Task: estimate the LDA result for a (11-20)-oriented InCu2Mg surface (P63/mmc) (film 10.9 angstroms in thickness) (remark: doubtful).
Answer: density of states within about 0.2 eV of the Fermi energy 0.394 states/eV per atom

Task: estimate the rMS-RPBEl result for SnWS4 (Cm).
Answer: density of states within about 0.2 eV of the Fermi energy 0.287 states/eV per atom